Computed values

Q: What does r2SCAN+rVV10 give for an isolated slab with 3 metal-atom layers built from bulk P21/c ZrO₂ in the (-111) orientation (4 H₂O(ads) per side per cell, cell area 44 Å²) (remark: not checked against measurements; some molecules are loosely bound and turn easily; sensitive to the arrangement of H; the k-mesh can miss a band edge)?
A: The electron affinity (from the bulk band edge, face with the higher vacuum level) is 1.49 eV.

Task: estimate the HSE06 on r2SCAN+rVV10 geometries result for a free-standing (100) slab of tetragonal (P42/nmc) Hf₀.₅Zr₀.₅O₂ with 8 cation layers (Miller indices referred to a 3.6 × 3.6 × 5.2 Å cell, alternating Hf and Zr planes, 1 O adsorbed as peroxide per 37 Å² cell on each surface) (remark: not checked against measurements; it may have no barrier to the lower form; only metastable; the k-mesh can miss a band edge).
Answer: electron affinity (from the bulk band edge, face with the higher vacuum level) 1.79 eV and electron affinity (from the bulk band edge, face with the lower vacuum level) 1.76 eV